Task: estimate the r2SCAN result for a neutral Sn vacancy defect in PrAgSn in #186 (Sn-rich chemical potentials) (remark: ends as Ag on Sn's site, 3.3 Å from a vacancy of Ag).
Answer: net magnetic moment change without the 4f contribution 0.0 μ_B